Relaxed structures from a DFT study of interstitial H in amorphous In-Hf-Zn oxide (In:Hf:Zn = 3:1:2)

They can include metastable forms and reference structures, such as a clean host or a free molecule. Learned potentials proposed many of the starting structures, and made any amorphous part.

A periodic cell (HHf10In30O85Zn20, charge -1), relaxed in HSE06:
146
Lattice="12.2033 0 0 0 12.2033 0 0 0 12.2033" pbc="T T T"
O 12.18 5.195 0.078
In 0.573 0.178 0.301
O 8.118 1.672 0.424
O 12.004 10.413 0.534
Zn 2.854 2.13 0.723
In 10.304 5.838 0.845
H 8.109 5.953 0.802
O 3.016 5.425 0.943
In 11.834 3.115 1.216
Zn 8.399 3.405 1.17
O 1.462 8.391 1.294
O 2.393 12.079 1.298
In 6.598 0.519 1.432
O 5.209 2.102 1.403
Hf 1.161 6.277 1.414
In 5.39 9.102 1.351
O 8.002 11.064 1.417
O 8.425 6.551 1.534
O 5.898 5.885 1.635
In 8.133 8.773 1.647
O 10.126 4.073 1.945
O 11.419 7.084 2.141
In 11.792 9.184 2.121
O 11.93 1.239 2.308
O 5.302 11.082 2.304
O 2.586 2.292 2.604
O 0.493 4.58 2.591
Hf 4.11 6.031 2.608
O 4.197 8.075 2.673
O 7.45 3.837 2.817
Zn 2.459 8.92 2.911
O 9.829 9.311 2.888
Zn 4.529 2.438 3.205
In 2.328 0.305 3.276
Hf 7.319 5.84 3.333
O 2.156 6.581 3.251
In 8.73 11.336 3.284
O 7.452 0.921 3.361
O 7.637 7.869 3.644
Zn 1.858 3.719 3.725
O 3.824 4.328 3.776
O 0.621 9.107 3.933
O 3.037 10.483 3.973
In 10.916 4.448 4.136
O 9.256 5.776 4.09
O 5.478 6.229 4.242
In 10.156 7.615 4.201
O 4.113 0.668 4.269
Hf 11.498 1.16 4.261
O 9.781 2.462 4.313
Hf 5.02 11.039 4.26
Hf 7.669 2.587 4.392
O 10.312 11.745 4.436
O 7.244 10.741 4.622
O 0.279 2.987 4.744
O 0.952 0.068 4.755
Zn 1.086 7.277 4.769
O 5.598 2.627 4.981
O 7.167 4.612 5.239
O 11.66 6.379 5.204
Zn 4.09 7.619 5.36
O 5.096 9.238 5.394
Hf 5.072 4.592 5.474
In 7.228 8.763 5.492
In 1.581 10.334 5.615
O 9.441 8.756 5.794
O 2.289 8.262 6.016
Zn 10.444 10.492 5.961
O 3.662 5.919 6.163
O 5.461 11.916 6.187
O 8.004 1.833 6.348
O 2.852 2.843 6.262
O 10.204 4.262 6.329
In 4.323 1.426 6.381
Zn 9.871 2.386 6.488
In 7.561 11.901 6.486
O 11.393 1.241 6.571
O 12.1 9.988 6.741
In 0.862 2.445 6.834
In 8.37 5.23 6.801
O 7.307 7.08 6.829
O 2.888 11.056 7.143
O 0.981 4.454 7.314
In 11.528 5.636 7.338
O 9.4 11.417 7.295
O 7.019 9.847 7.366
In 4.883 10.251 7.431
O 5.098 4.16 7.495
Zn 9.125 8.121 7.605
In 2.991 4.552 7.682
In 2.493 7.733 8.014
O 9.656 6.333 8.059
Zn 10.805 0.26 8.262
O 4.661 8.317 8.336
O 0.315 7.228 8.366
O 7.133 0.191 8.498
O 4.204 1.507 8.468
Zn 7.933 2.01 8.491
O 7.91 4.06 8.524
Zn 6.347 7.353 8.453
In 11.95 9.287 8.654
O 0.972 1.846 8.89
Zn 8.224 10.62 8.881
O 3.129 6.105 9.029
Zn 2.426 11.123 9.053
O 9.74 1.719 9.156
Zn 5.955 3.808 9.154
O 9.64 9.118 9.169
O 1.951 9.218 9.334
O 11.283 4.787 9.468
O 4.458 10.911 9.487
O 11.527 11.155 9.48
In 5.554 0.523 9.743
Zn 2.774 2.06 9.671
In 9.106 5.098 9.931
O 7.328 6.577 9.944
O 6.614 2.285 10.218
O 2.251 3.938 10.231
In 0.169 3.206 10.29
O 6.947 9.343 10.34
In 11.996 6.59 10.414
In 4.912 8.986 10.37
Zn 8.603 8.065 10.553
O 8.844 11.542 10.614
O 11.853 8.733 10.763
O 5.007 4.411 10.911
Hf 3.194 5.586 10.976
O 1.894 11.357 10.974
Hf 9.413 1.327 11.127
O 9.983 6.597 11.123
Hf 10.575 10.426 11.149
O 4.661 7.076 11.218
O 3.783 1.504 11.289
O 1.663 6.899 11.39
O 10.647 2.882 11.548
In 1.612 9.193 11.516
In 6.293 5.878 11.705
Zn 7.473 10.646 11.688
O 10.835 0.184 11.837
Zn 5.464 2.686 11.784
O 5.861 11.886 11.762
O 8.075 4.753 11.918
In 3.755 11.659 11.983
O 1.035 2.223 12.116
O 9.238 9.156 12.093
O 3.833 9.569 12.104

A periodic cell (Hf10In30O85Zn20), relaxed in r2SCAN:
145
Lattice="12.2033 0 0 0 12.2033 0 0 0 12.2033" pbc="T T T"
O 6.544 8.946 0.085
In 0.542 0.232 0.301
O 8.162 1.597 0.442
O 11.999 10.436 0.391
Zn 2.723 2.77 0.684
In 10.004 5.876 0.763
O 2.885 4.957 0.942
In 11.648 3.142 1.145
Zn 8.256 3.398 1.084
O 1.45 8.349 1.239
Hf 1.036 6.19 1.312
O 8.14 6.634 1.308
In 4.999 9.147 1.407
O 2.21 11.687 1.351
In 6.633 0.496 1.496
O 5.385 2.151 1.478
O 7.952 10.933 1.468
In 8.257 8.72 1.578
O 5.769 5.704 1.668
O 9.987 4.103 1.878
O 11.368 7.054 1.93
In 11.793 9.17 1.963
O 11.873 1.239 2.221
O 5.266 11.031 2.348
O 2.602 2.2 2.526
O 0.389 4.51 2.548
Hf 4.038 5.826 2.642
O 4.124 7.908 2.696
O 7.492 3.911 2.766
Zn 2.35 8.729 2.939
O 9.879 9.319 2.868
O 2.072 6.476 3.132
In 2.329 0.219 3.215
Zn 4.502 2.372 3.206
Hf 7.283 5.918 3.217
O 7.228 8.043 3.349
In 8.765 11.259 3.295
O 7.547 0.86 3.385
Zn 1.803 3.645 3.654
O 3.701 4.229 3.885
O 0.429 8.892 3.924
O 3.022 10.299 3.934
O 9.255 6.038 3.96
In 10.839 4.489 4.057
Hf 11.528 1.171 4.208
O 5.425 6.087 4.221
In 10.522 7.711 4.214
O 9.829 2.509 4.252
Hf 7.657 2.638 4.303
Hf 4.984 10.92 4.32
O 4.027 0.521 4.381
O 10.32 11.783 4.439
O 0.33 2.945 4.732
O 7.258 10.708 4.672
O 0.934 12.173 4.691
O 5.646 2.603 4.782
Zn 1.286 7.048 4.827
O 11.784 6.271 5.147
O 7.234 4.552 5.233
In 7.315 8.673 5.373
Hf 5.15 4.441 5.547
Zn 4.279 7.441 5.453
O 5.154 9.144 5.452
In 1.59 10.212 5.542
O 9.472 8.798 5.691
Zn 10.5 10.549 5.923
O 2.377 8.173 5.982
O 5.5 11.794 6.241
O 8.01 1.939 6.307
O 10.227 4.311 6.277
O 3.72 5.797 6.271
In 7.599 12.063 6.325
Zn 9.885 2.439 6.397
O 11.384 1.264 6.521
O 2.892 2.623 6.533
O 7.029 6.898 6.524
In 3.839 0.835 6.583
O 12.111 9.902 6.666
In 0.817 2.525 6.84
In 8.405 5.317 6.779
O 2.989 11.044 7.019
O 1.083 4.532 7.245
O 9.411 11.485 7.199
In 11.578 5.691 7.276
In 5.078 10.083 7.471
O 5.17 3.959 7.569
Zn 9.287 8.374 7.576
O 7.224 9.471 7.565
In 3.07 4.426 7.852
O 9.704 6.546 7.862
In 2.605 7.647 8.017
Zn 10.893 0.369 8.221
Zn 6.554 7.52 8.225
O 7.139 0.18 8.373
Zn 7.844 2.083 8.375
O 0.428 7.239 8.36
O 4.689 8.204 8.355
O 7.959 4.171 8.565
In 12.197 9.347 8.625
O 3.855 0.816 8.749
Zn 8.368 10.767 8.729
O 0.839 1.802 8.888
O 9.638 1.722 9.069
O 3.231 6.073 9.141
Zn 2.758 11.185 9.07
Zn 6.065 3.94 9.27
O 11.384 4.778 9.317
O 9.639 9.235 9.256
O 2.087 9.297 9.275
O 11.514 11.177 9.374
O 4.907 10.607 9.53
In 5.656 0.402 9.774
Zn 2.633 1.855 9.835
O 2.361 3.836 10.118
In 9.393 4.556 10.066
O 6.961 7.358 10.105
O 6.619 2.215 10.188
In 0.211 3.237 10.262
In 12.026 6.584 10.381
Zn 8.788 7.946 10.492
In 5.082 8.693 10.486
O 8.674 11.475 10.604
O 11.931 8.732 10.691
O 9.95 6.458 10.931
O 1.962 11.524 10.893
Hf 9.301 1.283 11.037
O 5.174 4.479 10.962
Hf 3.296 5.508 11.049
Hf 10.57 10.415 11.023
O 10.465 2.979 11.324
O 3.691 1.687 11.529
O 1.674 6.748 11.453
In 1.663 9.294 11.5
O 4.588 7.004 11.599
O 10.805 0.224 11.677
O 8.053 4.58 11.714
Zn 5.47 2.71 11.824
Zn 7.414 10.63 11.775
O 5.826 11.916 11.82
In 6.518 6.028 11.905
O 9.337 9.106 12.017
O 3.75 9.652 11.994
O 0.922 2.302 12.094
In 3.703 11.819 12.11
O 12.013 5.129 12.201
